Simulation summary

elemental silicon-I, selenium–tin defect pair (Se_Si–Sn_Si), charge +1, spin 1/2, about C3v symmetry, nucleus: Si with 3 Si at 2.34 Å and 1 Se at 2.51 Å, with the most spin, mean of 3 alike
functional: DD-PBE0 on HSE06 geometries
remark: probably depends on the cell's size; the isotropic part lacks core polarization
A_iso(²⁹Si): -21.0 MHz
anisotropic HF interaction constant b for ²⁹Si (defined by A∥ = a + 2b): -13.1 MHz

3C-carborundum (F-43m), manganese replacing silicon (Mn_Si), 3C polytype, charge 0, spin 3/2, about Cs symmetry, nucleus: Si with 4 C at 1.88 to 1.89 Å, 3.09 Å from the atom with the most spin, mean of 2 alike, the higher in isotropic coupling's size of 2 such
functional: HSE06 hybrid DFT
remark: the isotropic part lacks core polarization
A_iso(²⁹Si): -11.9 MHz
anisotropic HF interaction constant b for ²⁹Si (defined by A∥ = a + 2b): -0.82 MHz

beta-trisilicon tetranitride (P63/m), germanium–hafnium defect pair (Ge_Si–Hf_Si), charge -1, spin 1/2, about C1 symmetry, nucleus: Si with 4 N at 1.68 to 1.78 Å, 2.89 Å from the atom with the most spin, the higher in isotropic coupling's size of 2 such
functional: HSE06 hybrid DFT
remark: this charge is never the stable one; the isotropic part lacks core polarization
A_iso(²⁹Si): 1.79 MHz
anisotropic HF interaction constant b for ²⁹Si (defined by A∥ = a + 2b): -6.75 MHz

zinc-blende SiGe (F-43m), Sn on Ge's site next to a vacancy of Si, an ordered alloy, charge +1, spin 1/2, about Cs symmetry, nucleus: Si with 4 Ge at 2.40 Å, 6.09 Å from the atom with the most spin, mean of 2 alike
functional: HSE06 hybrid DFT
remark: sensitive to the k-mesh; the isotropic part lacks core polarization
A_iso(²⁹Si): -6.40 MHz
anisotropic HF interaction constant b for ²⁹Si (defined by A∥ = a + 2b): -1.91 MHz

α-quartz silicon(IV) oxide, arsenic–gallium defect pair (As_Si–Ga_Si), charge +1, spin 1/2, about C1 symmetry, nucleus: Si with 4 O at 1.60 to 1.63 Å, 3.85 Å from the atom with the most spin
functional: HSE06 hybrid DFT
remark: HSE06, which gave the structure, may spread the hole too far; the isotropic part lacks core polarization
A_iso(²⁹Si): 2.78 MHz
anisotropic HF interaction constant b for ²⁹Si (defined by A∥ = a + 2b): -0.42 MHz